Simulation summary

MoPAs in C2/m
functional: HSE12
average DOS within approximately ±0.2 eV of the Fermi level: 0.114 states/eV per atom

Co4NiCu2 in R-3m
functional: mTASK
average DOS within approximately ±0.2 eV of the Fermi level: 0.610 states/eV per atom
spin polarization near the Fermi level: -61.18 %
largest single-site spin moment (m_max): 1.915 μ_B